At the PBEsol level, a substitutional ruthenium impurity at the Σ5 (310)[001] symmetric tilt grain boundary in face-centered cubic copper (one Ru atom per 0.20 nm² of boundary, pulled along its normal at 0 K with the lateral lattice held, 40-site bicrystal 3.6 Å across at its narrowest with boundaries 12 Å apart) (remark: not checked against measurements) shows a change in ideal tensile strength relative to the clean grain boundary of 16.1 %.